Simulation summary

monoclinic Pd$_2$P$_2$O$_7$ (C2/c)
functional: r²SCAN
⟨q$_{Bader}$⟩(Pd): 1.07 e
⟨q$_{Bader}$⟩(P): 3.86 e
⟨q$_{Bader}$⟩(O): -1.41 e

cubic CdO (Fm$\bar{3}$m)
functional: r²SCAN
elastic tensor component C$_{11}$: 223 GPa
elastic tensor component C$_{12}$: 113 GPa
elastic tensor component C$_{44}$: 52.5 GPa

monoclinic Cs$_2$AlP$_3$O$_{10}$ (P2$_1$/c)
functional: r²SCAN
elastic tensor component C$_{46}$: -2.8 GPa

triclinic BaLaCdNbO$_6$ (P1)
functional: HSE
theoretical band gap E$_g$: 4.68 eV